Computed values

## Sr2FeO2F2 (I4/mmm)
DFT-r2SCAN results
DOS within ~0.2 eV of E_F: 0.093 states/eV per atom
spin polarization near the Fermi level: -43.09 %
maximum local spin moment: 3.357 μB

## barium scandium oxide (Ba2ScO3) (Immm), -0.75% [001] uniaxial strain
MACE-MPA-0 (machine-learned potential) results
remark: without LO-TO splitting
highest optical phonon frequency at Γ: 396 cm-1